DFT results

[r2SCAN meta-GGA] monoclinic HfO2 (P21/c), Mg on Hf's site next to Ti on Hf's site, net spin 1 μB at charge -1 and 0 μB at charge -2 (remark: one charge is never the lowest (negative U); such energies were too low in their lab check): Eem^vert (e⁻ capture, initial q = -1) = 3.16 eV